{"formula": "As2BSc", "sg": "Cm, no. 8", "case": "-1.5% (001) biaxial strain", "xc": "PBE", "remark": "doubtful: the average over energy may be far from the value at the Fermi level itself, and can even change the other way", "N(E) within ~0.4 eV of EF [states/eV per atom]": 0.252}
{"formula": "Mo7N8Nb", "sg": "P3m1, no. 156", "case": "[0001] axis strained uniaxially by -3%", "xc": "PBE", "N(E) within ~0.4 eV of EF [states/eV per atom]": 0.422, "strain energy per atom [meV per atom]": 17.29, "axial stress under uniaxial loading (tensile positive) [GPa]": -17.53}